Simulation summary

[HSEsol] Hf3TiP4, thin (11-20)-oriented layer, ≈7 Å thick, P → Sb substitution at the outermost P sites: calculated band gap E_g = 0.0 eV
[HSE06 hybrid DFT] WAs2 [C2/m], Sb substituting for As (8-fold site), 1 in 24 (remark: doubtful: it includes the strain energy of another functional's geometry): energy of substitution = 0.7 eV
[r2SCAN+rVV10] Pb2Cd2S3Te [P1], neutral F interstitial, 32-atom cell, from the pure elements: energy of formation = -2.5 eV
[r2SCAN meta-GGA] ScNi2B2C, (100) film, about 8 Å thick (on the ordered crystal's own axes), with Co for the outermost Ni: calculated band gap E_g = 0.0 eV
[optPBE-vdW] tetragonal LaY4Cu5 [P4/mmm]: electronic DOS in a window of about ±0.4 eV centered on the Fermi energy = 0.799 states/eV per atom
[HSE06 hybrid DFT] cubic Ag3SO4F [P-43m], Na on the Ag site (Na_Ag), sublattice concentration 1/12: calculated largest energy gap near the Fermi level = 2.733 eV, calculated highest occupied to lowest unoccupied eigenvalue gap = 2.733 eV
[r2SCAN meta-GGA] Pt4CoNi3Ga4 [P-1]: E_f = -0.5 eV atom⁻¹
[HSE06 hybrid DFT] NbMo3Fe8 [P3m1], Mn substituting for Fe (site 4 of 4), 1 in 24: electronic DOS in a window of about ±0.4 eV centered on the Fermi energy = 0.383 states/eV per atom, spin polarization near the Fermi level = 20.12 %, total spin magnetic moment of the cell = 66.53 μB, maximum local spin moment = 2.966 μB
[GGA-PBEsol] tetragonal Ti3Au4Al [I4/mmm]: net magnetization = 0.2 μB/atom
[optB86b-vdW+U+SOC] trigonal RbCrSe2 [P-3m1], (11-20) surface, 3.8 Å thick film: net magnetization = 0.8 μB/atom
[GAM] tetragonal FeCoPd4 [P4/mmm]: net magnetization = 1.1 μB/atom
[AM05] rhombohedral MgCd3S2Se2 [R3m], (11-20) surface, 6.3 Å thick film: VBM depth below vacuum = 5.6 eV